Calculated properties

The ligand transfer F* + GeCl4 → Cl* + GeFCl3, which hands Cl to a top Al atom (originally bonded to 3 O and 3 F) on fluorinated (0001)-oriented alpha-phase Al2O3, fluorine areal density 15.3×10¹⁴ cm⁻² (periodic surface cell, 1.37 nm² in area) was studied in r²SCAN+rVV10 (remark: a surface atom is also pulled from its site; the product has a lower form), where its d(Cl–Al) of the new bond in the product equals 2.05 Å.